Calculated properties

According to r²SCAN+rVV10, one NO molecule in amorphous silicon oxyfluoride (SiOF) whose F atomic fraction is 7% (represented by Si₃₆F₈O₆₈) (site of lowest insertion energy in one supercell, nearest atom of the unperturbed glass 3.12 Å from its center, tightest contact N–O 2.91 Å, thermal motion neglected) (remark: the glass is a bond-switching model; the search can miss sites where the gas takes an electron or reacts) has a molecular Bader charge of 0.00 e, a fraction of the free-molecule spin retained on the molecule of 0.99, a molecular bond length of 1.165 Å, a maximum displacement d_max of any glass atom of 0.03 Å and an E_strain (glass) of 0.00 eV.
At the harmonic transition-state theory on RPBE//rev-vdW-DF2 level, the bond scission of adsorbed CH₃C(C)N that gives CH₃CC* and N* on cobalt (0001) shows a log10(k_1/s⁻¹), forward step, T = 200 °C of 3.8, a log10(k_1/s⁻¹), forward step, T = 300 °C of 5.5, a log10(k_1/s⁻¹), forward step, T = 400 °C of 6.8 and a lg(k_rev/s⁻¹) at 300 °C, site-normalised, unit coverages of 3.6.
At the ωB97M-V//ωB97X-D3(BJ) level, the gas-phase dissociation SiH3(CH2SiMe3)⁺ → SiH2(CH2SiMe3)⁺ (rearranged) + H (remark: not checked against measurements) shows a ΔE_diss(0 K) of 0.70 eV.
At the r²SCAN level, a Zn atom (bonded to 4 O at 1.87 to 2.30 Å) in In-Ga-Zn oxide (amorphous, 2:1:1 metal atomic ratio) (sample 6, generated by quenching, no defect introduced) (remark: such values missed their lab check; a learned potential made the glass; the sign means little, as η is near 1) shows a zinc-67 quadrupolar coupling C_Q of -37.6 MHz and an electric-field-gradient (EFG) asymmetry η of 0.95.